DFT results

compound; space group; system; functional; remark; result
W2Si; I4/mcm; neutral W vacancy, 24-atom cell, Si-rich; revTPSS; doubtful: it includes the strain energy of another functional's geometry; formation energy 2.11 eV
4H-silver iodide; -; 2D sheet, 2 layers; optPBE-vdW; -; EA 4.07 eV
SnSeTe; C2/m; (110) surface, 3.8 Å film; TM; -; calculated min. direct gap 1.476 eV
WCoNi₂; I4/mmm; (100) surface, 5.2 Å film; HSE06 hybrid DFT; doubtful: it includes the strain energy of another functional's geometry; E_surf 2.07 J/m2